Computed values

| Compound | Symmetry | Theory | Minimum vertical separation between the two lowest conduction bands near the CBM (HSE06, up to 5 eV) [eV] |
|---|---|---|---|
| CuGa3As2Se2 | P-4m2 | HSE06 | 0.96 |
| monoclinic AgZnGaSe3 | Cm, monoclinic | HSE06 | 1.89 |